Task: estimate the r²SCAN result for monoclinic Ca2GaO6Rh in P21/c.
Answer: second-order elastic constant C11 264 GPa, second-order elastic constant C12 135 GPa, second-order elastic constant C13 129 GPa, second-order elastic constant C22 269 GPa, second-order elastic constant C23 123 GPa and second-order elastic constant C33 284 GPa

Task: estimate the r²SCAN result for trigonal Cu2FeO9Sr3 in P-3m1.
Answer: second-order elastic constant C11 264 GPa, second-order elastic constant C12 103 GPa, second-order elastic constant C13 88.6 GPa, second-order elastic constant C33 247 GPa, second-order elastic constant C44 71.0 GPa and second-order elastic constant C14 10.3 GPa

Task: estimate the r2SCAN+rVV10 result for monoclinic CaI4Sn in C2/m.
Answer: second-order elastic constant C11 21.6 GPa, second-order elastic constant C12 5.9 GPa, second-order elastic constant C13 11.6 GPa, second-order elastic constant C22 31.9 GPa, second-order elastic constant C23 11.5 GPa and second-order elastic constant C33 23.8 GPa

Q: What does r²SCAN give for hexagonal AgZnZr in P63/mmc?
A: The second-order elastic constant C11 is 212 GPa, the second-order elastic constant C12 is 76.5 GPa, the second-order elastic constant C13 is 65.1 GPa, the second-order elastic constant C33 is 168 GPa and the second-order elastic constant C44 is 22.6 GPa.

Q: What does r²SCAN give for monoclinic O12Pr5Ru2 in C2/m?
A: The second-order elastic constant C11 is 273 GPa, the second-order elastic constant C12 is 99.2 GPa, the second-order elastic constant C13 is 112 GPa, the second-order elastic constant C22 is 246 GPa, the second-order elastic constant C23 is 101 GPa and the second-order elastic constant C33 is 226 GPa.

Q: What does r²SCAN give for monoclinic CSe5Y6 in C2/m?
A: The second-order elastic constant C46 is 18.3 GPa.

Q: What does r²SCAN give for AgZn3 in Cmcm?
A: The second-order elastic constant C44 is 48.7 GPa, the second-order elastic constant C55 is 52.3 GPa and the second-order elastic constant C66 is 32.9 GPa.

Task: estimate the r²SCAN result for tetragonal LaMnNP in P4/nmm.
Answer: second-order elastic constant C11 258 GPa, second-order elastic constant C12 126 GPa, second-order elastic constant C13 86.8 GPa, second-order elastic constant C33 321 GPa, second-order elastic constant C44 95.9 GPa and second-order elastic constant C66 121 GPa

Task: estimate the r²SCAN result for orthorhombic PRuZr.
Answer: second-order elastic constant C11 351 GPa, second-order elastic constant C12 156 GPa, second-order elastic constant C13 137 GPa, second-order elastic constant C22 339 GPa, second-order elastic constant C23 168 GPa and second-order elastic constant C33 378 GPa

Task: estimate the r2SCAN+rVV10 result for triclinic C6H12O14P2Zn in P-1.
Answer: second-order elastic constant C44 13.0 GPa, second-order elastic constant C55 28.9 GPa, second-order elastic constant C66 20.4 GPa, second-order elastic constant C14 -1.5 GPa, second-order elastic constant C15 -10.7 GPa and second-order elastic constant C16 0.0 GPa

Q: What does r2SCAN+rVV10 give for In2SnBi in Pmmn?
A: The second-order elastic constant C44 is 23.7 GPa, the second-order elastic constant C55 is 16.9 GPa and the second-order elastic constant C66 is 18.3 GPa.

Task: estimate the r²SCAN result for monoclinic BaO4Se in P21/c.
Answer: second-order elastic constant C44 21.0 GPa, second-order elastic constant C55 15.7 GPa, second-order elastic constant C66 19.3 GPa, second-order elastic constant C15 -1.4 GPa, second-order elastic constant C25 -4.6 GPa and second-order elastic constant C35 -8.5 GPa

Q: What does r2SCAN+U give for monoclinic F6Ge2Mn in P21/c?
A: The second-order elastic constant C11 is 15.7 GPa, the second-order elastic constant C12 is 5.5 GPa, the second-order elastic constant C13 is 10.5 GPa, the second-order elastic constant C22 is 14.2 GPa, the second-order elastic constant C23 is 17.1 GPa and the second-order elastic constant C33 is 72.3 GPa.

Q: What does r2SCAN+rVV10 give for Sr3Au2As4 in C2/m?
A: The second-order elastic constant C46 is 6.2 GPa.

Q: What does r²SCAN give for tetragonal Pt5SbZr in P4/mmm?
A: The second-order elastic constant C11 is 258 GPa, the second-order elastic constant C12 is 175 GPa, the second-order elastic constant C13 is 148 GPa, the second-order elastic constant C33 is 269 GPa, the second-order elastic constant C44 is 38.0 GPa and the second-order elastic constant C66 is 108 GPa.

Q: What does r2SCAN+U give for triclinic Ca2CrO8Ta2 in P-1?
A: The second-order elastic constant C45 is 8.9 GPa, the second-order elastic constant C46 is 1.8 GPa and the second-order elastic constant C56 is 0.4 GPa.

Task: estimate the r²SCAN result for monoclinic Mo5Nb in C2/m.
Answer: second-order elastic constant C44 157 GPa, second-order elastic constant C55 94.0 GPa, second-order elastic constant C66 93.0 GPa, second-order elastic constant C15 -0.9 GPa, second-order elastic constant C25 0.2 GPa and second-order elastic constant C35 -1.0 GPa

Task: estimate the r²SCAN result for tetragonal Ir4PtRh4 in I4/mmm.
Answer: second-order elastic constant C11 583 GPa, second-order elastic constant C12 156 GPa, second-order elastic constant C13 229 GPa, second-order elastic constant C33 521 GPa, second-order elastic constant C44 221 GPa and second-order elastic constant C66 147 GPa

Q: What does r²SCAN give for hexagonal AsCuZn in P63mc?
A: The second-order elastic constant C11 is 165 GPa, the second-order elastic constant C12 is 84.7 GPa, the second-order elastic constant C13 is 40.5 GPa, the second-order elastic constant C33 is 106 GPa and the second-order elastic constant C44 is 20.0 GPa.

Task: estimate the r²SCAN result for orthorhombic CaO2 in Pna21.
Answer: second-order elastic constant C44 45.2 GPa, second-order elastic constant C55 50.4 GPa and second-order elastic constant C66 71.4 GPa

Q: What does r²SCAN give for monoclinic ordered CuIn0.5Al0.5SeS in C2?
A: The second-order elastic constant C11 is 120 GPa, the second-order elastic constant C12 is 61.0 GPa, the second-order elastic constant C13 is 37.6 GPa, the second-order elastic constant C22 is 97.4 GPa, the second-order elastic constant C23 is 61.1 GPa and the second-order elastic constant C33 is 117 GPa.

Q: What does r²SCAN give for monoclinic BiNO5Sr in Cm?
A: The second-order elastic constant C44 is 19.7 GPa, the second-order elastic constant C55 is 17.2 GPa, the second-order elastic constant C66 is 19.6 GPa, the second-order elastic constant C15 is -3.5 GPa, the second-order elastic constant C25 is 0.0 GPa and the second-order elastic constant C35 is 1.6 GPa.

Task: estimate the r²SCAN result for WRu3 in Imm2.
Answer: second-order elastic constant C11 544 GPa, second-order elastic constant C12 206 GPa, second-order elastic constant C13 227 GPa, second-order elastic constant C22 629 GPa, second-order elastic constant C23 195 GPa and second-order elastic constant C33 562 GPa

Q: What does r2SCAN+rVV10 give for monoclinic AsSb3Se6 in P21/m (remark: elastically unstable)?
A: The second-order elastic constant C44 is 0.7 GPa, the second-order elastic constant C55 is 12.9 GPa, the second-order elastic constant C66 is 20.2 GPa, the second-order elastic constant C15 is 8.1 GPa, the second-order elastic constant C25 is 3.8 GPa and the second-order elastic constant C35 is -3.8 GPa.